| Formula | System | Functional | Normal kinetic energy of the H atom at 2.04 fs [eV] | Normal kinetic energy of the H atom at 4.68 fs [eV] | Normal kinetic energy of the H atom at 8.7 fs [eV] | Normal kinetic energy of the H atom at 13.47 fs [eV] |
|---|---|---|---|---|---|---|
| 4H-polytype SiC(0001) with a full layer of H, one on each top Si atom | recoil ejection of H from the surface, kick along the outward normal to the H atom, which has 1 H-Si bond to the surface and is outermost, 0.98 nm² cell at 0 K, one trajectory after a recoil of 4.075 eV | r2SCAN molecular dynamics | 2.89 | 1.39 | 0.60 | 0.33 |